r2SCAN meta-GGA gives BErMn3 (P4mm, #99) an atomic volume of 14.5 A^3/atom.
r2SCAN meta-GGA gives LaMo2N6Y (P1, #1) an atomic volume of 16.8 A^3/atom.